Calculated properties

Task: estimate the r²SCAN+rVV10 result for the rock-salt phase of AlN containing 2.08 at.% Si (cation basis) and 2.08 at.% C (anion basis) (fully relaxed Al47SiCN47 supercell, one special quasi-random structure).
Answer: effective coordination number of C 5.9 and mean bond length of C 1.986 Å